DFT results

We ran DFT (r2SCAN) on the (10-10) surface of Y6AlTe2 [P-62m] (14.2 Å film) and found that its work function is 3.09 eV.
We ran DFT (r2SCAN) on a (11-20) slab of SrLaTeSe [R3m, no. 160] (film 8.8 angstroms in thickness) and found that its work function is 2.47 eV.
When a (001) slab of zirconium germanide Zr2Ge [P4/nmm, no. 129] (film 7.7 angstroms in thickness) is calculated with DFT (LDA), the work function is 3.40 eV.
When the (101) surface of LaY4Ag [P4/mmm] (10.4 Å film) is calculated with hybrid DFT (HSE06), the work function is 3.01 eV.
When a (101) slab of yttrium indium oxide Y6In3O2 [I4/mmm, no. 139] (film 13.7 angstroms in thickness) is calculated with DFT-PBEsol, the work function is 2.76 eV.
When a (100) slab of yttrium iron silicide YFe4Si2 [P42/mnm, no. 136] (film 7.0 angstroms in thickness) is calculated with MS-B86bl, the work function is 4.44 eV.
We ran DFT (r2SCAN) on a (110) slab of Y-Co-Ag compound Y2CoAg [P4/mmm, no. 123] (film 4.7 angstroms in thickness) (remark: doubtful) and found that its work function is 2.91 eV.
When a (010) slab of Sc-Cu compound Sc3Cu [Immm, no. 71] (film 7.1 angstroms in thickness) is calculated with hybrid DFT (HSE06), the work function is 3.42 eV.
When a slab cut parallel to the (001) plane of yttrium platinum silicide Y2PtSi (slab thickness of about 7 Å, surface indexed in the ordered cell) is calculated with hybrid DFT (HSE06), the work function is 2.51 eV.
We ran DFT-PBEsol on the (001) surface of ZrIr2Si [Cmcm] (3.4 Å film) and found that its work function is 4.45 eV.
We ran DFT (r2SCAN) on a (100) slab of titanium niobium vanadium oxide Ti2NbVO8 [Imm2, no. 44] (film 9.8 angstroms in thickness) and found that its work function is 4.87 eV.
We ran optB88-vdW on a (010) slab of scandium niobium boride ScNb2B4 [Immm, no. 71] (film 8.4 angstroms in thickness) and found that its work function is 4.44 eV.
We ran hybrid DFT (HSE06) on a slab cut parallel to the (001) plane of Y-Ru-Ag compound Y6Ru5Ag (approximately 7 Å thick, {110} in cubic notation, with iron replacing the outermost ruthenium) and found that its work function is 3.48 eV.
We ran DFT (r2SCAN) on the (110) surface of IrGe2 [Fm-3m] (8.4 Å film) and found that its work function is 4.80 eV.
We ran HSE12s on a (101) slab of yttrium ruthenium antimonide YRuSb2 [P4/nmm, no. 129] (film 11.8 angstroms in thickness) and found that its work function is 4.46 eV.
We ran BLYP on a (110) slab of calcium rhodium nitride CaRhN [P4/mmm, no. 123] (film 7.5 angstroms in thickness) and found that its work function is 3.02 eV.
When a (11-20) slab of Mo-Ru compound MoRu7 [P-6m2, no. 187] (film 6.8 angstroms in thickness) is calculated with DFT (r2SCAN), the work function is 4.40 eV.
When a (0001) slab of palladium nickel antimonide Pd3NiSb8 [R-3, no. 148] (film 11.1 angstroms in thickness) is calculated with DFT (LDA), the work function is 4.65 eV.
We ran HISS on a (001) slab of strontium rhodium arsenide SrRhAs [P213, no. 198] (film 13.0 angstroms in thickness) and found that its work function is 3.46 eV.
We ran DFT (r2SCAN) on a (110) slab of calcium zinc germanide Ca2Zn3Ge [Pmc21, no. 26] (film 7.6 angstroms in thickness) and found that its work function is 4.30 eV.
We ran DFT-PBEsol on a (100) slab of Sr-Ni-Ga compound SrNi2Ga2 [I4/mmm, no. 139] (film 12.4 angstroms in thickness) and found that its work function is 3.69 eV.
We ran hybrid DFT (HSE06) on the (0001) surface of V4Mo [R-3m] (8.7 Å film) and found that its work function is 3.75 eV.
When a (100) slab of titanium platinum silicide TiPtSi2 [Pmn21, no. 31] (film 10.0 angstroms in thickness) is calculated with WC, the work function is 4.41 eV.
We ran DFT-PBEsol on a (11-20) slab of Sc2PBi [R3m, no. 160] (film 5.6 angstroms in thickness) (remark: doubtful: this method may have relaxed the cell to another structure than the given one) and found that its work function is 3.19 eV.